Computed values

We ran BLYP on monoclinic BaZnHgAlGe in C2 (remark: doubtful: it includes the strain energy of another functional's geometry) and found that its ΔH_mix relative to BaZn2AlGe (Imm2) and BaHg2AlGe (Imm2) is -22.80 meV/atom.